ZrNb2VN4 (Imm2, No. 44), (100)-oriented surface, 7.4 Å thick film
functional: DFT-PBEsol
surface energy γ: 2.81 J/m^2

Ca3Ga2Ge2 (Immm, No. 71), (010)-oriented surface, 11.1 Å thick film
functional: DFT (LDA)
remark: doubtful: it includes the strain energy of another functional's geometry
surface energy γ: 1.11 J/m^2

Mg2YIn3 (Cmmm), (100) surface, 6.8 Å film
functional: MS0
remark: doubtful: it includes the strain energy of another functional's geometry
surface energy γ: 0.89 J/m^2

Sr2CuGaO3S (P4/nmm, No. 129), (100)-oriented surface, 9.6 Å thick film
functional: HSE12
remark: doubtful: it includes the strain energy of another functional's geometry
surface energy γ: 0.97 J/m^2